Computed values

Rh6Al2B (Fm-3m), In substituting for Al, 1 in 8 / HSE06 / density of states within about 0.4 eV of the Fermi energy: 0.471 states/eV per atom
Cu2 In3 Ni2 (Fmm2) / HSE06 / density of states within about 0.4 eV of the Fermi energy: 0.269 states/eV per atom
Co2 Ge2 Ti3 Zr1 (Pm) / r2SCAN / mean Zr–neighbor distance (7 nearest neighbors): 2.753 Å / mean Ti–neighbor distance (7 nearest neighbors): 2.642 Å
WTe2 (P-6m2), sheet, 2 layers / rVV10 / calculated E$_g$^dir: 0.969 eV